| formula | space group | functional | remark | result |
|---|---|---|---|---|
| InAlO3 | R32 | PBEsol | - | electron effective mass m* 0.26 m_e |
| O5 Ti1 W1 | Amm2 | PBE | doubtful: the average over energy may be far from the value at the Fermi level itself, and can even change the other way | DOS within ~0.2 eV of E_F 0.083 states/eV per atom |